Calculated properties

Pt2MoSe4STe in P1 by rev-vdW-DF2 → enthalpy of mixing ΔH_mix from the Cm end members MoPt2Se5Te and MoPt2S5Te -1.325 meV/atom